r2SCAN+rVV10 gives Ba3PbTe4 (Pmmm) a G of 19 GPa and a Young's modulus (Y) of 48 GPa.
r2SCAN gives GdB2O5H (P21/c) a G of 18 GPa and a Young's modulus (Y) of 46 GPa.
r2SCAN predicts that CdGe2O5 (P-1) has a G of 64 GPa and a Young's modulus (Y) of 167 GPa.
r2SCAN+rVV10 predicts that Zn2ZrMg (P4/mmm) has a G of 56 GPa and a Young's modulus (Y) of 140 GPa.
r2SCAN+U predicts that Mg3V4P6O24 (P-1) has a G of 69 GPa and a Young's modulus (Y) of 177 GPa.
r2SCAN predicts that Pr3P2Se (P-3m1) has a G of 50 GPa and a Young's modulus (Y) of 124 GPa.
r2SCAN predicts that thortveitite-type nickel diarsenate has a G of 55 GPa and a Young's modulus (Y) of 145 GPa.
r2SCAN+D4 predicts that WTeSe (C2/m) has a G of 23 GPa and a Young's modulus (Y) of 59 GPa.
r2SCAN predicts that Ra2CaOsO6 (Fm-3m) has a G of 60 GPa and a Young's modulus (Y) of 155 GPa.
r2SCAN+rVV10 predicts that ordered Hf0.5Ti0.5N (P4/mmm) has a G of 185 GPa and a Young's modulus (Y) of 457 GPa.
r2SCAN predicts that Y3Pt2Zn3 (Cmcm) has a G of 21 GPa and a Young's modulus (Y) of 58 GPa.
r2SCAN+rVV10 predicts that ScTi (P-6m2) has a G of 38 GPa and a Young's modulus (Y) of 97 GPa.
r2SCAN gives NiBa2Si3 (P-62m) a G of 32 GPa and a Young's modulus (Y) of 80 GPa.
r2SCAN+U gives CrSO4F (C2/c) a G of 53 GPa and a Young's modulus (Y) of 128 GPa.
r2SCAN+rVV10 gives ScPtSn (P-62c) a G of 63 GPa and a Young's modulus (Y) of 164 GPa.
r2SCAN predicts that Rh4Ni5 (I4/mmm) has a G of 107 GPa and a Young's modulus (Y) of 277 GPa.
r2SCAN predicts that SnPd5Si (P4/mmm) has a G of 65 GPa and a Young's modulus (Y) of 173 GPa.
r2SCAN gives AuKTe (P63/mmc) a G of 16 GPa and a Young's modulus (Y) of 41 GPa.
r2SCAN+rVV10 gives rhodium diarsenide (P21/c) a G of 93 GPa and a Young's modulus (Y) of 232 GPa.
r2SCAN predicts that tetragonal Nb5Ge3 has a G of 102 GPa and a Young's modulus (Y) of 260 GPa.
r2SCAN predicts that ordered BeGe0.5Si0.5P2 (I-4) has a G of 73 GPa and a Young's modulus (Y) of 175 GPa.
r2SCAN gives Cu9Mg2Y (P63/mmc) a G of 47 GPa and a Young's modulus (Y) of 123 GPa.
r2SCAN gives InLaSrO4 (Pmc21) a G of 51 GPa and a Young's modulus (Y) of 134 GPa.
r2SCAN gives AlNb4C2 (P63/mmc) a G of 120 GPa and a Young's modulus (Y) of 301 GPa.
r2SCAN gives GaZnBaF7 (P21/c) a G of 27 GPa and a Young's modulus (Y) of 72 GPa.
r2SCAN gives AlLiGeSe4 (I-4) a G of 18 GPa and a Young's modulus (Y) of 44 GPa.
r2SCAN predicts that VS4I (P-1) has a G of 7 GPa and a Young's modulus (Y) of 17 GPa.
PBEsol predicts that Ti7SiN8 (Fm-3m) has a G of 181 GPa and a Young's modulus (Y) of 450 GPa.
r2SCAN gives BiAlB2O6 (R-3) a G of 81 GPa and a Young's modulus (Y) of 210 GPa.
r2SCAN gives Rh4TmGe2 (Pnma) a G of 66 GPa and a Young's modulus (Y) of 179 GPa.
r2SCAN predicts that Pd6TiCa (P4/mmm) has a G of 51 GPa and a Young's modulus (Y) of 136 GPa.
r2SCAN gives Zr2Hf5N2 (C2/m) a G of 60 GPa and a Young's modulus (Y) of 159 GPa.